Calculated properties

Formula  Case  Method  Result
the gas-phase protolysis HfF4 + CH3CH(CH3)OH → Hf(CH3CH(CH3)O)F3 + HF  -  ωB97X-D3(BJ)  reacting Hf-F bond length in reactant 1 1.90 angstrom; Mayer bond order of the first reactant's reacting hafnium–fluorine bond 0.98; Hirshfeld partial charge on the Hf atom of the first reactant 1.07 e; R_H–O (reacting bond in reactant 2) 0.96 angstrom; Mayer bond order of the reacting H-O bond in the second reactant 0.98
the reactant complex of the gas-phase ligand exchange HfH3F + BH3 → HfH4 + BH2F  singlet  ωB97X-D3(BJ)  Hf-F bond length (bond that breaks during the reaction) 1.90 angstrom; Hf–F Mayer BO (bond cleaved in the reaction) 1.04; B-H bond length (bond that breaks during the reaction) 1.26 angstrom; B–H Mayer BO (bond cleaved in the reaction) 0.68; distance between the Hf and H atoms that become bonded in the reaction 2.12 angstrom; hafnium-hydrogen bond order from Mayer analysis for the bond that the reaction forms 0.29